* the reaction AlH3* → AlH2* + H* on Ru(0001): r²SCAN+rVV10//rev-vdW-DF2 (remark: this method puts whole depositions too far uphill) reaction energy (each species adsorbed separately) -0.01 eV
* CH$_3$C* → CH$_3$* + C* on Mo(110): rev-vdW-DF2 (remark: not checked against measurements) reaction energy (each species adsorbed separately) -0.07 eV
* amorphous SiO$_2$ with 4.1 OH per 100 Å² of surface, reaction PhSH → SPh* + H* (by S-H scission, opening one of the surface's Si-O bonds; PhSH = benzenethiol), 1.45 nm² supercell: optB88-vdW//r²SCAN+rVV10 (remark: not checked against measurements; one patch of a glass that a learned potential made; the slab has a lower form) reaction energy (from the separated reactants to the adsorbed products) 0.06 eV